A pair made of Sn incorporated on the In sublattice and an interstitial H atom in CuAu-I ordered In0.5Ga0.5As [P-4m2] (In and Ga in alternate (001) planes (the real alloy is mostly random), charge 0, Cs symmetry) was studied in RPBE at r²SCAN's lattice, where its bond length H-Sn (at the defect, 64-site cell, one k-point) equals 1.833 Å.